First-principles data

Within HSE06, the F_O–Al_Y pair in C-type Y2O3 (in its lowest form at each charge) (remark: the supercell may bias an open shell's anisotropy; a charge isn't stable at this strain; not checked against measurements) is found to have a thermodynamic transition level ε(+1/0) relative to the valence band maximum at a hydrostatic volumetric strain of +1.5% of 4.970 eV and an Ev-referenced +1/0 charge-state transition energy at +2% biaxial strain in the (001) plane, most favourable orientation of 4.925 eV.